compound; system; functional; Seebeck coefficient at 900 K (doping 1e+18 per cm³) [μV/K]; Seebeck coefficient at 900 K (doping 1e+19 per cm³) [μV/K]; Seebeck coefficient at 900 K (doping 1e+20 per cm³) [μV/K]; Seebeck coefficient at 900 K (doping 1e+21 per cm³) [μV/K]
33R-SiC; conduction electrons; r2SCAN with spin–orbit coupling; -657; -459; -265; -96